Calculated properties

With hybrid DFT (HSE06), we obtain for Mn7O8 (space group Fm-3m) (remark: the magnetic order is undecided) a total magnetic moment per atom of 0.2 μB/atom. Calculations on CoGa3(BO3)4 (space group P-1) with DFT (r2SCAN) yield a total magnetic moment per atom of 0.0 μB/atom.